formula & symmetry & method & calculated band gap [eV] \\
\hline
rhombohedral IrPb2AgO6 & R3 & r2SCAN meta-GGA & 0.0 \\
cubic AlRhTiMg & F-43m & r2SCAN meta-GGA & 0.9 \\
orthorhombic La3NBr6 & Pbca & HSE06 hybrid DFT & 4.3 \\
triclinic C16H13BrN4O4S & P-1 & HSE06 hybrid DFT & 2.4 \\
tetragonal CrK2I4 & I4/mmm & HSE06 hybrid DFT & 0.0 \\
CsCu2PuCl8 & P-3m1 & r2SCAN+rVV10 & 0.0 \\
monoclinic Cs2Co3N24 & P21/c & r2SCAN meta-GGA & 1.4 \\
UNp4S10 & I4/m & HSE06 hybrid DFT & 2.0 \\